formula & case & functional & remark & result \\
\hline
an N vacancy near the interface of amorphous Al2O3 on amorphous Si3N4 & 4.1 Å into the amorphous Si3N4 from interface 2, at a site bonded to 2 Si & HSE06 & one site in one model; a metastable level; the glass itself may hold the carrier; its rebonding leaves an atom further out short of a bond; not converged with the cell's size; this method missed its lab check & vertical charge transition level above the VBM of amorphous Si3N4 (charge +3 → +2) 2.48 eV; reorganization energy in the final charge state, q = +3 → +2 1.89 eV; mass-weighted structural difference between the equilibrium geometries in charge states +3 and +2 3.6 amu^½ Å \\
N vacancy near the interface of SiO2 on Si3N4 (model 2) & at a depth of 6.3 Å in amorphous Si3N4 from interface 2, 3-fold coordinated by Si & HSE06 & one site in one model; this method missed its lab check; includes rebonding & vertical charge transition level above the VBM of amorphous Si3N4 (charge +1 → 0) 4.17 eV; reorganization energy in the final charge state, q = +1 → 0 2.66 eV; vertical charge transition level above the VBM of amorphous Si3N4 (charge 0 → +1) -0.02 eV; reorganization energy in the final charge state, q = 0 → +1 1.54 eV; mass-weighted structural difference between the equilibrium geometries in charge states +1 and 0 6.7 amu^½ Å \\